Crystal & Space group & Case & Theory & Total magnetic moment per atom [μB per atom] \\
\hline
CuNi$_3$ & Cmmm, #65 & - & PBE & 0.34 \\
Ta$_2$Ni$_2$O$_7$ & Ima2, #46 & - & r²SCAN & 0.00 \\
YGdN$_2$ & P4/mmm, #123 & - & WC & 1.75 \\
NbFeO$_4$ & Cmmm, #65 & alternating spin-up and spin-down (010) planes & LDA & 0.00 \\